Computed values

compound & space group & system & functional & remark & result \\
\hline
wurtzite GaN & - & Be on the Ga site, μ$_{tot}$(q = 0) = 1 μB, μ$_{tot}$(q = -1) = 0 μB & r2SCAN meta-GGA & one charge would lose its carrier to a band; this level is far from its measurements; from an extrapolated curve; such values missed their lab check & relaxation energy (charge 0, from the geometry of charge -1) 0.46 eV; Huang Rhys factor (charge 0, from the geometry of charge -1) 16 \\
β-Ga$_2$O$_3$ & - & C interstitial defect, M$_{tot}$ = 0 μ_B at q = 0, M$_{tot}$ = 1 μ_B at q = -1, metastable state at q = 0 & HISS & a lower electronic state was found; from an extrapolated curve; such values missed their lab check & relaxation energy (charge -1, from the geometry of charge 0) 5.21 eV \\
wurtzite AlN & P6$_3$mc, hexagonal & Y on the Al site complexed with an Al-site vacancy, M$_{tot}$ = 1 μ_B at q = -2, M$_{tot}$ = 0 μ_B at q = -3, metastable state at q = -2 & DD-r2SCAN & such values missed their lab check & relaxation energy (charge -2, from the geometry of charge -3) 0.83 eV; Huang Rhys factor (charge -2, from the geometry of charge -3) 20; effective phonon energy (charge -2, along the -2/-3 configuration coordinate) 35 meV; relaxation energy (charge -3, from the geometry of charge -2) 0.96 eV; Huang Rhys factor (charge -3, from the geometry of charge -2) 20; effective phonon energy (charge -3, along the -2/-3 configuration coordinate) 42 meV \\
bixbyite In2O3 & Ia-3 & interstitial O, net spin 1 μB at charge +1 and 0 μB at charge 0 & HISS & such values missed their lab check & relaxation energy (charge +1, from the geometry of charge 0) 1.41 eV; Huang Rhys factor (charge +1, from the geometry of charge 0) 39; effective phonon energy (charge +1, along the +1/0 configuration coordinate) 33 meV; relaxation energy (charge 0, from the geometry of charge +1) 1.69 eV; Huang Rhys factor (charge 0, from the geometry of charge +1) 40; effective phonon energy (charge 0, along the +1/0 configuration coordinate) 40 meV \\
4H-SiC & - & Si self-interstitial, M$_{tot}$ = 0 μ_B at q = +4, M$_{tot}$ = 1 μ_B at q = +3, metastable state at q = +3 & HSE06 hybrid DFT & one charge is never the lowest (negative U); an unsure charge correction; such values missed their lab check & relaxation energy (charge +4, from the geometry of charge +3) 0.29 eV; Huang Rhys factor (charge +4, from the geometry of charge +3) 3.8; effective phonon energy (charge +4, along the +4/+3 configuration coordinate) 65 meV; effective phonon energy (charge +3, along the +4/+3 configuration coordinate) 57 meV; emission width at 0 K (hole capture at charge +3) 0.38 eV \\
beta-Si$_3$N$_4$ & - & S on the N site, on N bonded to 3 Si at 1.73 Å on average, magnetization 0 μB per cell at charge +1 and 1 μB per cell at charge 0 & DD-r2SCAN & one charge is never the lowest (negative U); such values missed their lab check & relaxation energy (charge +1, from the geometry of charge 0) 2.80 eV; relaxation energy (charge 0, from the geometry of charge +1) 1.95 eV \\
HfO2 & Pca21 & vacancy of O, on the O site with 4 Hf neighbours at a mean 2.18 Å, net spin 1 μB at charge -1 and 0 μB at charge -2 & r2SCAN meta-GGA & such values missed their lab check & relaxation energy (charge -1, from the geometry of charge -2) 0.73 eV; Huang Rhys factor (charge -1, from the geometry of charge -2) 22; effective phonon energy (charge -1, along the -1/-2 configuration coordinate) 24 meV; relaxation energy (charge -2, from the geometry of charge -1) 0.62 eV; Huang Rhys factor (charge -2, from the geometry of charge -1) 17; effective phonon energy (charge -2, along the -1/-2 configuration coordinate) 23 meV \\
zinc-blende SiGe & F-43m & B on Ge's site next to a vacancy of Si, an ordered alloy, net spin 2 μB at charge -1 and 1 μB at charge -2 & r2SCAN meta-GGA & the spin is unsure; the pair isn't bound at some charges; such values missed their lab check & relaxation energy (charge -1, from the geometry of charge -2) 0.13 eV; Huang Rhys factor (charge -1, from the geometry of charge -2) 9.2; effective phonon energy (charge -1, along the -1/-2 configuration coordinate) 14 meV; relaxation energy (charge -2, from the geometry of charge -1) 0.05 eV; Huang Rhys factor (charge -2, from the geometry of charge -1) 3.8; effective phonon energy (charge -2, along the -1/-2 configuration coordinate) 13 meV \\
alpha-Al$_2$O$_3$ & - & Ir on the Al site, μ$_{tot}$(q = -2) = 2 μB, μ$_{tot}$(q = -3) = 1 μB & HISS & one charge is never the lowest (negative U); the spin is unsure; a lower electronic state was found; such values missed their lab check & relaxation energy (charge -2, from the geometry of charge -3) 2.65 eV; relaxation energy (charge -3, from the geometry of charge -2) 3.02 eV \\
A-La$_2$O$_3$ & - & La-site vacancy, M$_{tot}$ = 0 μ_B at q = -1, M$_{tot}$ = 1 μ_B at q = -2, metastable state at q = -2 & HSE06 hybrid DFT & a lower electronic state was found; one charge is never the lowest (negative U); such values missed their lab check & relaxation energy (charge -1, from the geometry of charge -2) 2.66 eV; relaxation energy (charge -2, from the geometry of charge -1) 3.36 eV \\
diamond cubic Si & Fd-3m & Y on Si's site, net spin 1 μB at charge 0 and 0 μB at charge -1 & DD-r2SCAN & such values missed their lab check & relaxation energy (charge 0, from the geometry of charge -1) 0.12 eV; Huang Rhys factor (charge 0, from the geometry of charge -1) 16; effective phonon energy (charge 0, along the 0/-1 configuration coordinate) 8 meV; relaxation energy (charge -1, from the geometry of charge 0) 0.16 eV; Huang Rhys factor (charge -1, from the geometry of charge 0) 16; effective phonon energy (charge -1, along the 0/-1 configuration coordinate) 10 meV \\
low quartz (SiO$_2$) & - & F on the O site, M$_{tot}$ = 1 μ_B at q = 0, M$_{tot}$ = 0 μ_B at q = -1, metastable state at q = 0 & HSE06 hybrid DFT & one charge is never the lowest (negative U); it has rearranged away from the named sites; such values missed their lab check & relaxation energy (charge 0, from the geometry of charge -1) 2.75 eV; relaxation energy (charge -1, from the geometry of charge 0) 3.04 eV \\
monoclinic ZrO$_2$ & - & Zr-site vacancy, μ$_{tot}$(q = 0) = 0 μB, μ$_{tot}$(q = -1) = 1 μB & HSE06 hybrid DFT & a lower electronic state was found; from an extrapolated curve; such values missed their lab check & relaxation energy (charge -1, from the geometry of charge 0) 4.19 eV \\
InGaZnO$_4$ & P2/m, monoclinic & Zn-on-Ga antisite defect, no cation disorder, net spin moment 2 μB in charge state +1 and 1 μB in charge state 0, charge state +1 being a metastable configuration & r2SCAN meta-GGA & one charge would lose its carrier to a band; depends on the cell's size; from an extrapolated curve; such values missed their lab check & relaxation energy (charge +1, from the geometry of charge 0) 0.29 eV; Huang Rhys factor (charge +1, from the geometry of charge 0) 4.8 \\
rutile (TiO$_2$) & - & Ag on the Ti site, M$_{tot}$ = 0 μ_B at q = -1, M$_{tot}$ = 1 μ_B at q = -2, metastable state at q = -2 & HISS & the spin is unsure; a lower electronic state was found; depends on the cell's size; such values missed their lab check & relaxation energy (charge -1, from the geometry of charge -2) 1.18 eV; Huang Rhys factor (charge -1, from the geometry of charge -2) 24; effective phonon energy (charge -1, along the -1/-2 configuration coordinate) 43 meV; relaxation energy (charge -2, from the geometry of charge -1) 1.30 eV; Huang Rhys factor (charge -2, from the geometry of charge -1) 36; effective phonon energy (charge -2, along the -1/-2 configuration coordinate) 31 meV \\
CuAu-I ordered In$_{0.5}$Ga$_{0.5}$As & - & Ga-site vacancy, μ$_{tot}$(q = -2) = 1 μB, μ$_{tot}$(q = -3) = 0 μB & r2SCAN meta-GGA & one charge would lose its carrier to a band; from an extrapolated curve; such values missed their lab check & relaxation energy (charge -2, from the geometry of charge -3) 0.08 eV; Huang Rhys factor (charge -2, from the geometry of charge -3) 7.6 \\
diamond-cubic Ge & - & C-vacancy complex, μ$_{tot}$(q = -1) = 1 μB, μ$_{tot}$(q = -2) = 2 μB & DD-r2SCAN & the spin is unsure; depends on the cell's size; such values missed their lab check & relaxation energy (charge -1, from the geometry of charge -2) 0.04 eV; Huang Rhys factor (charge -1, from the geometry of charge -2) 4.1; effective phonon energy (charge -1, along the -1/-2 configuration coordinate) 9 meV; relaxation energy (charge -2, from the geometry of charge -1) 0.06 eV; Huang Rhys factor (charge -2, from the geometry of charge -1) 6.1; effective phonon energy (charge -2, along the -1/-2 configuration coordinate) 9 meV \\
GeSi3 & P-4m2 & Pt on Si's site, an ordered alloy, on the 1c site with 4 Si neighbours at a mean 2.36 Å & DD-RSH-CAM & unreliable, as a larger cell changes the relaxation energy greatly; this method missed its lab check on levels & relaxation energy (electron capture at charge +1) 0.19 eV; mean phonon energy (electron capture at charge +1) 29 meV \\